First-principles data

Compound & Symmetry & System & Method & Remark & Nuclear quadrupole coupling constant of ¹¹B [MHz] \\
\hline
BN & F-43m & Cr on B's site, charge 0, spin 3/2, about C2v symmetry, nucleus: B with 4 N at 1.53 to 1.58 Å, 2.66 Å from the atom with the most spin, mean of 4 alike & r²SCAN on HSE06 geometries & the sign means little, as η is near 1 & -0.23 \\